Calculated properties

transition-state theory on r2SCAN+rVV10 predicts that an isolated In adatom on Nb(110) (remark: this method missed its lab check on barriers) has a rate constant k_hop(25 °C) per path, easiest direction of 8.3e+09 s⁻¹ and a rate constant k_hop(100 °C) per path, easiest direction of 2.2e+10 s⁻¹. transition-state theory on PBEsol with r2SCAN+rVV10's prefactor gives an isolated Ge adatom on Cu(111) (remark: the same calculation in r2SCAN+rVV10 missed its lab check on barriers; only a scale, as the barrier is under 3 kT) a rate constant k_hop(25 °C) per path, easiest direction of 1.4e+11 s⁻¹, a rate constant k_hop(100 °C) per path, easiest direction of 2.3e+11 s⁻¹, a rate constant k_hop(250 °C) per path, easiest direction of 4.2e+11 s⁻¹ and a rate constant k_hop(400 °C) per path, easiest direction of 5.9e+11 s⁻¹. transition-state theory on HSE06//r2SCAN+rVV10 with r2SCAN+rVV10's prefactor predicts that an adsorbed Au monomer on ML 1T-PtS₂ (remark: the same calculation in r2SCAN+rVV10 missed its lab check on barriers; only a scale, as the barrier is under 3 kT) has a rate constant k_hop(25 °C) per path, easiest direction of 9.2e+10 s⁻¹, a rate constant k_hop(100 °C) per path, easiest direction of 1.4e+11 s⁻¹, a rate constant k_hop(250 °C) per path, easiest direction of 2.3e+11 s⁻¹ and a rate constant k_hop(400 °C) per path, easiest direction of 3e+11 s⁻¹. transition-state theory on PBEsol with r2SCAN+rVV10's prefactor predicts that a single Bi adatom on Ru(0001) (remark: the same calculation in r2SCAN+rVV10 missed its lab check on barriers) has a rate constant k_hop(25 °C) per path, easiest direction of 1.6e+10 s⁻¹ and a rate constant k_hop(100 °C) per path, easiest direction of 3.8e+10 s⁻¹. transition-state theory on PBEsol with r2SCAN+rVV10's prefactor gives a single Ag adatom on hydroxylated α-Al2O3(0001), with 15.3 bridging OH per nm² (remark: the same calculation in r2SCAN+rVV10 missed its lab check on barriers) a rate constant k_hop(25 °C) per path, easiest direction of 2.5e+08 s⁻¹, a rate constant k_hop(100 °C) per path, easiest direction of 1.2e+09 s⁻¹, a rate constant k_hop(250 °C) per path, easiest direction of 7.6e+09 s⁻¹ and a rate constant k_hop(400 °C) per path, easiest direction of 2.1e+10 s⁻¹. transition-state theory on RPBE with PBEsol's prefactor predicts that an isolated Bi adatom on Rh(111) (remark: the same calculation in r2SCAN+rVV10 missed its lab check on barriers) has a rate constant k_hop(25 °C) per path, easiest direction of 2.8e+09 s⁻¹, a rate constant k_hop(100 °C) per path, easiest direction of 9.7e+09 s⁻¹ and a rate constant k_hop(250 °C) per path, easiest direction of 4e+10 s⁻¹. transition-state theory on HSE06//r2SCAN+rVV10 with r2SCAN+rVV10's prefactor predicts that P_1 on monolayer MoSe₂ (remark: the same calculation in r2SCAN+rVV10 missed its lab check on barriers) has a rate constant k_hop(25 °C) per path, easiest direction of 13000 s⁻¹, a rate constant k_hop(100 °C) per path, easiest direction of 520000 s⁻¹, a rate constant k_hop(250 °C) per path, easiest direction of 3.5e+07 s⁻¹ and a rate constant k_hop(400 °C) per path, easiest direction of 3.6e+08 s⁻¹. transition-state theory on RPBE with PBEsol's prefactor gives a single S adatom on Mo(100) (remark: the same calculation in r2SCAN+rVV10 missed its lab check on barriers) a rate constant k_hop(25 °C) per path, easiest direction of 0.057 s⁻¹, a rate constant k_hop(100 °C) per path, easiest direction of 38 s⁻¹, a rate constant k_hop(250 °C) per path, easiest direction of 61000 s⁻¹ and a rate constant k_hop(400 °C) per path, easiest direction of 3.7e+06 s⁻¹.